First-principles data

crystal	space group	case	method	remark	result	lab value
ordered BaS0.5Te0.5	P4/mmm	-	DD-RSH-CAM	-	calculated Eg^dir 2.939 eV	-
Ga4Al2BSb7	R3m	-	HSE	doubtful: it includes the strain energy of another functional's geometry	ΔEf -0.09 eV per atom	-
TiCuAl6 intermetallic	Fm-3m	-	r²SCAN	-	volume 15.1 Å^3/atom	-
NbRh2Cu intermetallic	P4/mmm	-	r²SCAN+SOC	-	ΔEf -0.42 eV per atom	-
ordered Ba0.5Ca0.5AuAs	C2/m	-	r²SCAN	-	volume 24.8 Å^3/atom	-
beta-cristobalite-type germania	I-42d	(001)-plane biaxial strain: +1%	G0W0+BSE	-	exciton binding energy (lowest direct state) 1.160 eV; first bright exciton energy EX 5.931 eV; refractive index at λ = 589 nm from the Bethe–Salpeter equation 1.665	unstrained GeO2 (crystalline, 4-coordinated Ge, P3121): refractive index = 1.708 (at 589 nm, mean over crystal directions if anisotropic)
disilicon dinitride oxide (Si2N2O)	Cmc21	+4.5% (001) biaxial strain, out-of-plane dimension fixed	GGA-PBEsol	-	calculated Eg^dir 4.155 eV	-
TlGeSbI6	P312	-	r²SCAN	-	volume 43.8 Å^3/atom	-
infinite-layer LaNiO2	-	-	WC	-	electronic density of states near the Fermi level (within about 0.2 eV) 0.322 states/eV per atom; average Fermi velocity 4.873 10⁵ m/s; maximum local spin moment 0.078 μB; spin polarization near the Fermi level -16.51 %	-
Sr3TiSn2O9	P-3m1	-	GGA-PBEsol	-	Γ-point frequency of the computational cell's topmost phonon branch 815.8 cm^-1	-
RbNaMg2P2	P4mm	-	SG4	-	calculated Eg^dir 1.284 eV	-
ordered Ga0.5Al0.5N	P3m1	at 12 GPa	GLLB-SC	-	average electron effective mass 0.27 m_e	-